{"compound": "wurtzite aluminum nitride", "system": "defect pair of a C dopant on a N site and an Y dopant on an Al site (CN–YAl), charge 0, spin 1/2, about C3v symmetry, nucleus: N with 4 Al at 1.88 to 1.90 Å, 2.88 Å from the atom with the most spin, mean of 3 alike", "method": "r²SCAN on HSE06 geometries", "C_Q(¹⁴N) [MHz]": 0.15, "Voronoi atomic spin population ρ [electrons]": 0.048}
{"compound": "zinc-blende gallium phosphide", "space_group": "F4̄3m", "system": "vacancy on P's site, net charge +3 e", "method": "HSE06 (partly with r²SCAN force constants) + T-matrix", "remark": "not checked against measurements; the defect's scattering is probably a little low; a charged defect's resonance can depend on the cell's size; a lower structure may have been missed; this charge state may not be the stable one", "first (lowest) phonon-scattering resonance frequency, from phase shifts, whether sharp or broad [THz]": 2.9}
{"compound": "an extra N atom in amorphous Mo2C", "system": "mean over cells, without zero-point energy", "method": "DFT-r2SCAN", "remark": "not checked against measurements; a saddle's energy may be too low, if the glass itself settled; a cell of the glass isn't fully settled; the settled glass's own saddles weren't calculated, which makes the barrier unsure; for H in metallic glasses such barriers are mostly above the measured ones; a learned potential made the glass", "E_a for permeation from N₂(g) per atom [eV]": 1.23}
{"compound": "the gas-phase ion-pair formation e⁻ + Ti(iPr)Cl3 → Ti(iPr)Cl2⁺ + Cl⁻ + e⁻", "method": "CCSD(T)//ωB97X-D3(BJ)", "remark": "not checked against measurements; some of this molecule's thresholds have a large triples correction", "thermochemical onset at 0 K [eV]": 8.24}